Q: What does r²SCAN give for ZnPb₄S₃Se₂ (space group I4mm) (remark: without LO-TO splitting)?
A: The highest-frequency Γ mode without LO–TO splitting is 263 cm^-1.

Q: What does GGA-PBEsol give for PBiO₅ (space group C2/c)?
A: The frequency of the lowest Γ-point optical mode (negative values denote imaginary frequencies) is 80.05 cm^-1.

Task: estimate the r²SCAN result for V₃TiO₆ (space group R3).
Answer: atomic volume 10 Å3/atom

Q: What does PBEsol+D3 give for AuNa₂H₅ (space group I4mm)?
A: The elastic-constant Debye temperature TD is 255.1 K.

Q: What does r²SCAN give for InPd₄Au (space group P3m1) (lattice parameters set to AuAg₄In values) (remark: doubtful)?
A: The electronic density of states near the Fermi level (within about 0.2 eV) is 1.033 states/eV per atom.

Q: What does r²SCAN give for ordered Hf₀.₅Zr₀.₅TaGe (space group I4mm) (uniaxially strained by +0.5% along [110])?
A: The frequency of the lowest Γ-point optical mode (negative values denote imaginary frequencies) is 99.83 cm^-1.

Q: What does AM05 give for InLaSe₂ (space group Pmn2₁)?
A: The calculated direct band gap is 1.164 eV.

Task: estimate the PET-OMAD-S+D3(BJ) (machine-learned potential) result for ordered Si₀.₇₅Ge₀.₂₅SSe (space group P1).
Answer: atomic volume 23 Å3/atom

Q: What does PET-OMat-S (machine-learned potential) give for CdSnZn2Te4 (space group C2/m) (+3% biaxial strain in the (010) plane)?
A: The frequency of the lowest Γ-point optical mode (negative values denote imaginary frequencies) is -55.91 cm^-1.

Task: estimate the HSE06 result for Zn₂NbHf (space group Fm-3m).
Answer: atomic volume 17 Å3/atom

Task: estimate the HSE06 result for D022 Ni₃Ta (space group I4/mmm) (ε_biax = -1.2% in the (100) plane).
Answer: frequency of the lowest Γ-point optical mode (negative values denote imaginary frequencies) 169.6 cm^-1

Task: estimate the PET-OMat-S (machine-learned potential) result for ZnCuYCa (space group F-43m).
Answer: incompressibility 49 GPa